Simulation summary

With G0W0 from r2SCAN, we obtain for cubic HfSc3N4 (Pm-3m) (remark: a lower bound) a G0W0 quasiparticle lifetime of holes 2 eV below the Fermi level of 32.9 fs and a hot-hole inelastic mean free path λh at 2 eV from one-shot GW of 15.0 nm.